{"compound": "V3Rh4Cu", "space_group": "Pmma", "method": "r2SCAN meta-GGA", "V/N [Å^3/atom]": 13.3}
{"compound": "Gd6CoTe2", "space_group": "P-62m", "method": "r2SCAN+rVV10", "V/N [Å^3/atom]": 26.9}
{"compound": "ZrH2I6", "space_group": "C2/c", "method": "r2SCAN+rVV10", "V/N [Å^3/atom]": 35.2}
{"compound": "TbMgInCl6", "space_group": "P-31c", "method": "r2SCAN+rVV10", "V/N [Å^3/atom]": 29.0}
{"compound": "RbCmS2", "space_group": "P6_3/mmc", "method": "r2SCAN+rVV10", "V/N [Å^3/atom]": 28.1}
{"compound": "Rb4CuCd3F12", "space_group": "I4/mmm", "method": "r2SCAN meta-GGA", "V/N [Å^3/atom]": 16.3}
{"compound": "TiMnCo2Ir2Al2", "space_group": "P-4m2", "method": "r2SCAN meta-GGA", "V/N [Å^3/atom]": 13.1}
{"compound": "C8H4Cl2N2S2", "space_group": "P-1", "method": "r2SCAN+rVV10", "V/N [Å^3/atom]": 13.6}